With rev-vdW-DF2 on r2SCAN+rVV10 geometries, we obtain for a single Cr atom on free-standing monolayer 1H-MoS₂ doped with O at both S sites of one column (remark: the same calculation in r2SCAN+rVV10 missed its lab check; the path crosses beside the opening) an energy relative to the free atom (at the transition state for passing through) of 0.49 eV and an energy relative to an adatom on the pristine sheet (at the transition state for passing through) of 1.87 eV.
Calculations on N(ads) on bare TiN(100), atomic adsorption (coverage of 0.86 nm⁻²) with vdW-DF2 (remark: the same calculation in r2SCAN+rVV10 missed its lab check; a bond of the surface opens) yield an adsorption energy (negative if bound) of -3.88 eV and an adsorption energy (against half a free N2 molecule) of 1.24 eV.
With rev-vdW-DF2, we obtain for BHOCH(CH₂N(CH₃)₂)(CH₃) adsorbed on the Cu(111) surface a longest C-N bond length within the adsorbate of 1.48 Å.
Calculations on the gas-phase reaction TeMe(nPr) → TeMe + nPr with a collision-limit estimate on PBE0-D3(BJ) (remark: not checked against measurements; spin-orbit coupling is treated only roughly) yield a log10 of an upper bound on the high-pressure rate constant in s⁻¹ (200 °C) of -4.2, a log10 of an upper bound on the high-pressure rate constant in s⁻¹ (300 °C) of -0.2 and a log10 of an upper bound on the high-pressure rate constant in s⁻¹ (400 °C) of 2.6.
With rev-vdW-DF2, we obtain for the dissociation of adsorbed SiH₂I₂ into adsorbed SiHI₂ and H on the Co/Si-terminated CoSi(100) surface (remark: this method missed its lab check; it probably has a faster way to split; an earlier saddle may be higher) an energy of the transition state relative to the gas-phase reactant of -1.89 eV.
With r2SCAN + Landauer transport, we obtain for the Σ17 (223)[1-10] symmetric tilt grain boundary in fluorite CoSi2 (remark: this method missed its lab check on pure metals' clean boundaries; may include another fault beside the boundary; a lower structure may exist; may depend on the cell's size; the boundary is a wide layer) a specific resistance of 2.70 fΩ m², a mean electron reflection probability of 68.9 % and a Landauer conductance per area of 0.2548 ×10¹⁵ S/m².
With optB88-vdW//rev-vdW-DF2, we obtain for CoI₂ (C2/m) (remark: not checked against measurements; open d shells are described poorly without a U) a harmonic free energy of formation at 200 °C (from solid Co and I2 gas at 1 bar) of -0.089 eV/atom, a harmonic free energy of formation at 300 °C (from solid Co and I2 gas at 1 bar) of -0.038 eV/atom and a harmonic free energy of formation at 400 °C (from solid Co and I2 gas at 1 bar) of 0.011 eV/atom.
Calculations on Cl_i in a-In-Ga-O (In:Ga = 2:1) (site where the -1 charge state is a chloride anion, Cl coordinated to one Ga at 2.33 Å and two In at 2.64 and 2.92 Å, EF at the conduction band edge, with respect to 1/2 Cl₂) with r2SCAN (remark: a learned potential made the glass; not checked against measurements; one site in one model; includes a lasting rearrangement of the glass) yield a formation energy (charge -1) of -0.53 eV.
With r2SCAN+rVV10, we obtain for the reaction O-H* + Hf(OMe)4 → O-Hf(OMe)3* + MeOH (first ligand exchange) on α-cristobalite SiO₂(101) surface with a single-silanol density of 4.9 nm⁻² (periodic surface cell, 1.63 nm²) a zero-point correction to the activation barrier (from the adsorbed state) of -0.04 eV, a zero-point correction to the transition-state energy (relative to the separated reactants) of -0.01 eV, a zero-point correction to the adsorption energy before reaction of 0.02 eV and a zero-point correction to the reaction energy (from the separated reactants to the separated products) of 0.00 eV.
Calculations on the step running along the [11̄0] direction on the (110) facet of Mo (Im3̄m) (unreconstructed, monatomic step, from vicinal (7 7 2̄), terrace width 10.9 Å) with PBEsol (remark: the same calculation in r2SCAN+rVV10 missed its lab check) yield a step formation energy per period of 839 meV and a step formation energy per length of 189.6 meV/Å.
Calculations on a free-standing (001) film of 6 cation layers cut from polar orthorhombic (Pca21) HfO2 (polar axis c, 1×2 cell, with 3 × (OH⁻ added on the positive face and H⁺ added on the negative face) per 52 Å² cell) with PBEsol on r2SCAN+rVV10 geometries (remark: not checked against measurements; sensitive to the arrangement of H) yield a vacuum level at the polarization's positive face minus that at its negative face of 0.69 eV.
Calculations on antimony-doped ZrO₂, monoclinic P21/c polymorph, 6.25% cation-site substitution, 1.56% of O sites vacant as compensation (relaxed lattice parameters and positions (zero stress), one Zr₃₀Sb₂O₆₃ SQS, no configurational averaging) with PBEsol yield a mean static permittivity (at fixed strain) of 21.8, a lowest principal static permittivity (at fixed strain) of 18.5, a middle principal static permittivity (at fixed strain) of 22.8 and a highest principal static permittivity (at fixed strain) of 24.1.
Calculations on polar orthorhombic (Pca21) Hf₀.₅Zr₀.₅O₂ with Ge on 6.25% of the cation sites (stress-free cell, one SQS of composition Hf₁₅Zr₁₅Ge₂O₆₄, uniform +P to -P reversal, polar ↔ spacer layers) with r2SCAN+rVV10 (remark: not checked against measurements; another path to the same state is lower) yield a switching barrier of 50.9 meV per formula unit.
With r2SCAN + T-matrix and Boltzmann transport, we obtain for a Mn substitutional on Al in corundum (Al₂O₃) (1 × 10^20 defects per cm^3, each with charge +1 and 3 unpaired electrons, no scattering by free carriers, mean over crystal directions) (remark: this method missed its lab check on dopants that give free carriers; leaves out scattering by the defect's spin or reorientation) a lattice thermal conductivity at 300 K (with only the defect's mass change) of 36.6 W/(m K).
Calculations on H atom transfer from adsorbed CH₃ to the Si-terminated (112) surface of tetragonal MoSi₂, leaving CH₂* with optB88-vdW//rev-vdW-DF2 (remark: the same calculation in rev-vdW-DF2 missed its lab check; the surface itself rearranges) yield an activation barrier from the adsorbed reactant of 1.57 eV.
With r2SCAN with semicore states, we obtain for an O atom (bonded to 1 In and 2 Zn at 1.91 to 2.08 Å) in amorphous In-Ga-Zn oxide (In:Ga:Zn = 5:1:6) (defect-free, quenched sample 2) (remark: such values missed their lab check; a learned potential made the glass) a quadrupole coupling C_Q of ¹⁷O of -3.18 MHz.
With harmonic transition-state theory on optB88-vdW//rev-vdW-DF2, we obtain for the surface reaction CNH_ads → NH_ads + C_ads at the Si-terminated (111) surface of NiSi₂ (remark: the same calculation in rev-vdW-DF2 missed its lab check on barriers; the surface itself rearranges) a log10 of the forward rate constant in s⁻¹ (200 °C) of -3.8, a log10 of the forward rate constant in s⁻¹ (300 °C) of -0.9 and a log10 of the forward rate constant in s⁻¹ (400 °C) of 1.1.
Calculations on the aqueous cleavage of the B-O bond of B(OH)2-OSi(OH)3 (a cluster model of borosilicate glass) by water (helped by acetic acid) (associative attack at 1 molar etchant, with 3 more water molecules included explicitly) with ωB97M-V/SMD//B3LYP-D4 (remark: this method missed its lab check; in ωB97M-V/SMD it lies below a neighboring minimum, so is no barrier from that side) yield a Gibbs energy of the second transition state relative to the separated reactants (2 H transfers, 25 °C) of 42.8 kJ/mol.
Calculations on the gas-phase ligand exchange Rh(acac)(cod) + AlH3 → RhH(cod) + AlH2(acac) (acac: acetylacetonate, cod: 1,5-cyclooctadiene) with transition-state theory with Eckart tunneling on ωB97M-V//ωB97X-D3(BJ) (remark: not checked against measurements; in ωB97M-V at 300 °C it's limited by collisions, so only an upper bound; a lower saddle may exist; overstated, as the saddle lies below the reactants; the pair may be trapped as a complex) yield a log10 of the reaction probability per collision (100 °C, high-pressure limit) of 0.0, a log10 of the reaction probability per collision (200 °C, high-pressure limit) of 0.0, a log10 of the reaction probability per collision (300 °C, high-pressure limit) of 0.0 and a log10 of the reaction probability per collision (400 °C, high-pressure limit) of 0.0.
Calculations on solid Co(tmeda)(hfac)2 (molecular solid crystallizing in P21/c, primitive cell containing 4 formula units) with r2SCAN-D4//rev-vdW-DF2 (remark: the same calculation in rev-vdW-DF2 missed its lab check on differences between like compounds) yield a static sublimation energy (no vibrations) of 122.9 kJ/mol, a sublimation enthalpy at 298 K (estimated as the static energy minus 2RT) of 118.0 kJ/mol and a D4 dispersion part of the static sublimation energy of 73.7 kJ/mol.
With r2SCAN with semicore states, we obtain for an In atom (bonded to 6 O at 2.16 to 2.36 Å) in In₂O₃ in the amorphous state (quenched structure 4, no defects) (remark: such values missed their lab check, which had only other elements; a learned potential made the glass) a quadrupole coupling C_Q of ¹¹⁵In of 212 MHz.
With LAK on r2SCAN geometries, we obtain for an O atom (bonded to 2 In, 1 Ga and 1 Zn at 1.84 to 2.42 Å) in amorphous InGaZnO₄ generated with a cooling rate of 270 K/ps (quenched structure 3, no defects) (remark: such values missed their lab check; a learned potential made the glass) a quadrupole coupling C_Q of ¹⁷O of 4.82 MHz.
Calculations on a free-standing (100) film of 7 cation layers cut from body-centred tetragonal (P42/mnm) GaN (Miller indices referred to a 5.5 × 5.5 × 3.2 Å cell, clean surface) with r2SCAN+rVV10 (remark: not checked against measurements; the k-mesh can miss a band edge) yield an electron affinity (from the bulk band edge, mean of both faces) of 3.67 eV.
With HSE06 (relaxed in HSE06), we obtain for missing oxygen atom in amorphous In-Ga-Zn oxide with In, Ga and Zn in the atomic ratio 1:3:2 (Fermi energy at EC, chemical potential set by ½O₂) (remark: a learned potential made the glass; not checked against measurements) a standard deviation over samples of the lowest formation energy plus long-range migration barrier (charge +2) of 0.18 eV.